anglesite (PbSO4) (Pnma, no. 62)
functional: r2SCAN
density: 6.30 g/cm^3
experiment: density 6.2 g/cm³ (298 K)

orthorhombic La2In2Ge (Cmcm, no. 63)
functional: r2SCAN
density: 6.70 g/cm^3

monoclinic HfSe2S (P21/m, no. 11)
functional: r2SCAN+rVV10
density: 6.86 g/cm^3

tetragonal Ca2ScRh7P3 (I-4m2, no. 119)
functional: r2SCAN
density: 7.43 g/cm^3

monoclinic In2SnTe2 (C2/m, no. 12)
functional: r2SCAN+rVV10
remark: elastically unstable
density: 6.09 g/cm^3

tetragonal UAu2Al2 (P4/nmm, no. 129)
functional: r2SCAN
density: 11.4 g/cm^3

monoclinic SrV2O2F8 (C2/m, no. 12)
functional: r2SCAN+rVV10
density: 3.36 g/cm^3

Y5GeSi2 (I4/mcm)
functional: r2SCAN
density: 4.86 g/cm^3

trigonal Mo3Se2S4 (P3m1, no. 156)
functional: r2SCAN+rVV10
density: 5.44 g/cm^3

orthorhombic Mg3AuSn (Pmma, no. 51)
functional: r2SCAN
density: 5.97 g/cm^3

orthorhombic Ag2NiPO4 (Pmn21, no. 31)
functional: r2SCAN+U
density: 5.86 g/cm^3

tetragonal AgPdIrF6 (P42nm, no. 102)
functional: r2SCAN
density: 6.65 g/cm^3

tetragonal Ag2InBSe4 (I-4, no. 82)
functional: r2SCAN
density: 5.81 g/cm^3

monoclinic TlRh(SO4)2 (C2/m, no. 12)
functional: r2SCAN
density: 4.90 g/cm^3

Mn3Cr(PO4)4 (Pm)
functional: r2SCAN+U
density: 3.67 g/cm^3

hexagonal Ba6PtSb2 (P-62m, no. 189)
functional: r2SCAN+rVV10
density: 5.98 g/cm^3